Simulation summary

| formula | symmetry | system | functional | remark | result | observed |
|---|---|---|---|---|---|---|
| As3P | R3m | - | PBEsol | - | net spin moment 0.00 μB per atom | - |
| cubic CsSnCl3 | Pm-3m | - | r²SCAN | without LO-TO splitting | highest optical phonon frequency at Γ 74 cm^-1 | - |
| NaNbWB6 | R3m | - | r²SCAN | - | crystal density 7.46 g/cc; E_coh per atom 6.23 eV atom⁻¹; total DOS at the Fermi energy 0.08 per eV per atom | - |
| K2PdPt2Se4 | Fmmm | - | r2SCAN+rVV10 | - | highest hole effective mass in any crystal direction 1.45 mₑ; vertical energy spacing from the valence band edge to the next band below 0.95 eV; minimum energy separation to the next conduction band for states near the CBM 0.68 eV; minimum splitting between the top two valence bands near the VBM 0.73 eV; mean effective mass m* of the heavier charge carrier 0.67 mₑ | - |
| AsOCl | P21/c | - | the Bethe-Salpeter equation (on r2SCAN's bands) | - | total oscillator strength of the first bright excitonic transition 3.32 per nm³; oscillator strength of the first bright exciton along its strongest polarization direction 10.0 per nm³; BSE binding energy of the lowest singlet exciton 0.668 eV; energy separation from S_1 to the first bright excitonic state 0.000 meV | - |
| alpha-PbO2 | Pbcn | - | HSE06 | - | calculated smallest direct gap 0.30 eV; crystal density 9.80 g/cc; energy relative to the most stable decomposition products 14 meV/atom | density = 9.8 g/cm³ (α (columbite), X-ray) |
| Mg2Ti2CO3 | R-3m | - | r²SCAN | - | heat of formation -2.46 eV atom⁻¹ | - |
| Zr2AsTe2 | R-3m | - | vdW-DF-cx | - | mean atomic volume 25.1 Å^3/atom | - |
| Cs2SiCl6 | Fm-3m | - | r2SCAN+rVV10 | - | net spin moment 0.00 μB per atom | - |
| Zr3Pd4Bi4 | Amm2 | - | HSE06 | - | calculated smallest direct gap 0.91 eV | - |
| Hf5Se2S13 | P21/m | - | HSE06+D3 | - | calculated bandgap 1.80 eV | - |
| HgSi2O4 | Imma | - | PBE | or more | highest hole effective mass in any crystal direction 50 mₑ | - |
| CaPtH6 | F-43m | - | r²SCAN | - | ω_max(Γ) without LO-TO splitting 2168 cm^-1; frequency of the lowest-lying optical mode 166 cm^-1; H vibrational wavenumber (in phase with its own images) 1323 cm^-1 | - |
| wulfenite (PbMoO4) | - | - | r²SCAN | - | electron density-of-states effective mass 4.66 mₑ; m*_e along the lightest axis 0.80 mₑ; maximum directional electron effective mass 18.15 mₑ; interband spacing to the next-higher band at the electron band edge 0.63 eV; hole density-of-states effective mass 4.59 mₑ; m_h* along the lightest direction 1.22 mₑ | - |
| K2BaSnS4 | Cm | - | r²SCAN | - | electronic dielectric permittivity ε_el (r2SCAN meta-GGA) 4.33 | - |
| Cs2NiBi2 | Cmcm | - | r2SCAN+rVV10 | - | mean atomic volume 38.0 Å^3/atom | - |
| Bi3Se4Br | C2/m | - | r2SCAN+rVV10 | - | mean atomic volume 28.8 Å^3/atom | - |
| ThOsTe3 | Cmcm | - | HSE06 | - | calculated bandgap 0.74 eV | - |
| SrMo2P2 | I4/mmm | - | r²SCAN | - | mean atomic volume 19.7 Å^3/atom | - |
| HgIn2Se4 | C2/m | - | r²SCAN | - | electron effective mass m* 0.10 mₑ | - |
| Tc4RuB2 | C2/c | pair: Ru Tc | a learned potential | - | energy cost of the most favorable two-atom site exchange from a machine learning interatomic potential, in cells relaxed by that potential and not by DFT -0.10 eV; E(lowest other ordering) − E(crystal) from an ML potential (ML-relaxed cells without DFT relaxation, smallest cells only unless clearly negative in another) -12 meV/atom | - |
| Li2MgCl4 | Imma | - | r²SCAN | - | crystal density 2.12 g/cc; energy relative to the most stable decomposition products -4 meV/atom; E_coh per atom 3.55 eV atom⁻¹ | - |
| NaTlSe2 | I41/amd | - | HSE06 | - | calculated bandgap 1.08 eV | - |
| K2TcCl6 | Fm-3m | - | r2SCAN+rVV10 | - | crystal density 2.82 g/cc; energy relative to the most stable decomposition products -118 meV/atom; E_coh per atom 3.53 eV atom⁻¹ | - |